DFT results

gaseous VH2, name: vanadium dihydride by ωB97X-D3(BJ) => harmonic normal-mode frequency no. 1 of 3 counted from the lowest 546 cm⁻¹, harmonic normal-mode frequency no. 2 of 3 counted from the lowest 1607 cm⁻¹, harmonic normal-mode frequency no. 3 of 3 counted from the lowest 1657 cm⁻¹
monoclinic HfO2 [P21/c], C on O's site next to interstitial Cu, charge -1, at a 4-fold site of O, C1 symmetry, local vibrational mode: the only one by DFT (r2SCAN) (remark: its lab check passed, but had no case like this; may lie within the host's longitudinal optical band) => harmonic wavenumber ν̃ 866 cm⁻¹, harmonic vibrational wavenumber after ¹²C → ¹³C isotopic substitution of the defect's C 838 cm⁻¹
gaseous TiOF⁺, singlet, cation of: fluorooxotitanium by ωB97X-D3(BJ) => harmonic normal-mode frequency no. 1 of 3 counted from the lowest 298 cm⁻¹, harmonic normal-mode frequency no. 2 of 3 counted from the lowest 836 cm⁻¹, harmonic normal-mode frequency no. 3 of 3 counted from the lowest 1207 cm⁻¹
otherwise hydrogen-saturated 2×1 silicon (001) surface, band of the antisymmetric Ge-H stretch of GeH3 bonded to Si (mixed with the antisymmetric Ge-H stretch of GeH3 bonded to Ge; 2 modes per cell) at the reacting site after the step Ge2H6(g) → GeH3* + GeH3* (at neighbouring atoms of two dimers in one row (bare Si and bare Ge)), computational cell 2.4 nm² in area by r²SCAN+rVV10 (remark: the product may have lower forms) => mean harmonic wavenumber weighted by IR intensity 2144 cm⁻¹, anharmonic wavenumber estimated from a Morse potential 2067 cm⁻¹, harmonic freq. (deuterated, H → D) 1529 cm⁻¹
β-Ga2O3, C_O, charge +4, at a 4-fold site of Ga and a 3-fold site of O, C1 symmetry, local vibrational mode: the 3rd highest of 3 found about its light atoms, mostly of atoms other than the defect's C by RPBE at r²SCAN's lattice (remark: its lab check passed, but had no case like this; further local modes may be missing) => harmonic vibrational frequency (80-site supercell, single k-point) 1035 cm⁻¹
amorphous SiO2 slab bearing 4.1 OH per square nanometer of surface, band of the O-H stretch of weakly hydrogen-bonded OH bonded to Si (one mode per cell) at the reacting site before the step O-H* + HfCl4 → O-HfCl3* + HCl, computational cell 1.5 nm² in area by DFT (PBEsol) (remark: such values missed their lab check in r2SCAN+rVV10; one small patch, and a learned potential made the glass) => band position (harmonic approximation) 3588 cm⁻¹
bare (0001) surface of β-Si3N4, band of the C-H stretch of CH3 bonded to N (the highest in wavenumber of 3 such; one mode per cell) at the reacting site after the step Hf(NEtMe)4 → Hf(NEtMe)3* + NEtMe*, computational cell 1.5 nm² in area by rev-vdW-DF2 (remark: such values missed their lab check in r2SCAN+rVV10; the product may have lower forms) => band position (harmonic approximation) 3023 cm⁻¹
hydroxylated (0001) surface of α-Al2O3 at a bridging OH coverage of 15.3 nm⁻², band of the rock of CH3 bonded to N (mixed with the bend of OH bonded to two Al; the 2nd highest in wavenumber of 3 such; 2 modes per cell) at the reacting site after the step O-H* + SiMe2(NMe2)2 → O-SiMe2(NMe2)* + HNMe2, computational cell 1.4 nm² in area by rev-vdW-DF2 (remark: such values missed their lab check in r2SCAN+rVV10; the product may have lower forms) => mean harmonic wavenumber weighted by IR intensity 1147 cm⁻¹
bixbyite In2O3 [#206], Si_In, charge +1, S6 symmetry, local vibrational mode: the 3rd highest of 3 found about its light atoms, mostly of atoms other than the defect's Si, 2-fold degenerate, in a phonon gap by RPBE at r²SCAN's lattice (remark: its lab check passed, but had no case like this; further local modes may be missing; may lie within the host's longitudinal optical band) => harmonic wavenumber ν̃ 270 cm⁻¹
AlN(10-10), with one NH2 on each top Al and one H on each top N, band of the bend of NH bonded to three Al (the 2nd highest in wavenumber of 3 such; one mode per cell) at the reacting site after the step N-H* + HfCl4 → N-HfCl3* + HCl, 0.9 nm² cell by DFT (PBEsol) (remark: the product may have lower forms) => band position (harmonic approximation) 996 cm⁻¹
wurtzite GaN, H_i-Si_Ga pair, charge 0, Cs symmetry, local vibrational mode: the 2nd highest of 11 by HSE06 at r²SCAN's lattice => harmonic wavenumber ν̃ 1474 cm⁻¹
gaseous NiF2, name: nickel difluoride by ωB97X-D3(BJ) => harmonic normal-mode frequency no. 1 of 4 counted from the lowest 126 cm⁻¹, harmonic normal-mode frequency no. 2 of 4 counted from the lowest 130 cm⁻¹, harmonic normal-mode frequency no. 3 of 4 counted from the lowest 607 cm⁻¹, harmonic normal-mode frequency no. 4 of 4 counted from the lowest 798 cm⁻¹
gaseous SO2, name: sulfur dioxide by ωB97X-D3(BJ) => harmonic normal-mode frequency no. 1 of 3 counted from the lowest 539 cm⁻¹, harmonic normal-mode frequency no. 2 of 3 counted from the lowest 1241 cm⁻¹, harmonic normal-mode frequency no. 3 of 3 counted from the lowest 1440 cm⁻¹
monoclinic ZrO2 [P21/c], C on O's site next to Cl on O's site, charge +3, at a 3-fold site of O, C1 symmetry, local vibrational mode: the only one, mainly a stretch of O-C by DFT (r2SCAN) (remark: its lab check passed, but had no case like this) => harmonic wavenumber ν̃ 887 cm⁻¹, harmonic vibrational wavenumber after ¹²C → ¹³C isotopic substitution of the defect's C 865 cm⁻¹, ω_harm (¹⁶O→¹⁸O, one O at 1.44 Å from defect C) 874 cm⁻¹
ordered Hf0.5Zr0.5O2 [#7], H_i-C_O pair, polar orthorhombic phase, Hf and Zr in alternate (001) planes, charge +1, at a 3-fold site of O, C1 symmetry, local vibrational mode: the highest of 4, mainly a stretch of C-H by PBEsol at r²SCAN's lattice (remark: the structure may be metastable in r2SCAN) => harmonic wavenumber ν̃ 2922 cm⁻¹
gaseous MnF3, name: manganese trifluoride by ωB97X-D3(BJ) => harmonic normal-mode frequency no. 1 of 6 counted from the lowest 169 cm⁻¹, harmonic normal-mode frequency no. 2 of 6 counted from the lowest 183 cm⁻¹, harmonic normal-mode frequency no. 3 of 6 counted from the lowest 187 cm⁻¹, harmonic normal-mode frequency no. 4 of 6 counted from the lowest 664 cm⁻¹, harmonic normal-mode frequency no. 5 of 6 counted from the lowest 737 cm⁻¹, harmonic normal-mode frequency no. 6 of 6 counted from the lowest 777 cm⁻¹